First-principles data

formula & symmetry & measured & theory & result \\
\hline
orthorhombic Cu5 Nb1 Pt6 & Cmmm & - & DFT (r2SCAN) & plasma frequency 4.65 eV; rms Fermi velocity 5.75 ×10⁵ m/s; resistivity times mean free path 14.1 ×10⁻¹⁶ Ω m²; lowest plasma frequency 4.41 eV; highest plasma frequency 4.93 eV; resistivity times mean free path along best axis 13.0 ×10⁻¹⁶ Ω m² \\
rhombohedral Ag8 Ca3 Pd1 & R3m & - & DFT (r2SCAN) & energy of formation -0.22 eV/atom \\
orthorhombic Al1 Cs1 Te3 Yb1 & Cmcm & - & r2SCAN+rVV10 & unscreened plasma energy of free electrons 0.75 eV; least unscreened plasma energy over polarisations 0.12 eV; lowest plasmon 10.62 eV; sunlight absorbed by an opaque piece 80 %; daylight through a 10 nm film 82 %; width of hyperbolic range 0.00 eV \\
Sr2RuPt3Ge4 & P-4m2 & - & DFT (r2SCAN) & states at the Fermi level per eV per atom of its element (Sr 4d) 0.39; states at the Fermi level per eV per atom of its element (Ru 4d) 0.59; states at the Fermi level per eV per atom of its element (Pt 5d) 0.23; states at the Fermi level per eV per atom of its element (Ge 4s) 0.053; states at the Fermi level per eV per atom of its element (Ge 4p) 0.35 \\
monoclinic Ca1 Cr1 La1 Mo1 O6 & Pc & - & r2SCAN+U & hole mass (along b) 2.0 m_e; hole mass (at 2° from a) 2.3 m_e \\
triclinic ferric phosphate (FePO$_4$) & P-1 & FePO4 (phase not stated): refractive index 1.77 (at 589 nm, greatest principal value) & r2SCAN+U shifted to the HSE06 gap & refractive index at long wavelengths 1.75; electronic permittivity 3.07; refractive index at 589 nm 1.80; birefringence at long wavelengths 0.033; birefringence at 589 nm 0.038; Abbe number 21 \\
rhombohedral Cl8 K1 Rb1 V2 & R-3 & - & r2SCAN+U+rVV10 & electron density of states mass 14 m_e; effective density of conduction states at 300 K 1.3e+21 per cm³; distance to the next conduction band of its spin 0.00 eV; distance to the conduction bottom of the other spin 0.88 eV; hole mass 14 m_e; hole density of states mass 11 m_e \\
tetragonal B1 Ba1 Cu1 La1 O5 & P4bm & - & hybrid DFT (HSE06) & sizes of the largest moments within atomic spheres (Cu) 0.68 μB \\
CeNi4Cd & F-43m & - & DFT (r2SCAN) & net moment 0.01 μB/atom \\
AgZnF4 & P21/c & - & DFT (r2SCAN) & distance to the next valence band of its spin 0.02 eV \\
orthorhombic Cs1 Cu3 Er2 Se5 & Cmcm & - & DFT (r2SCAN) & mean electron mass 0.57 m_e \\
δ-TaN & Fm-3m & - & DFT (r2SCAN) & states at the Fermi level 0.37 per eV per atom \\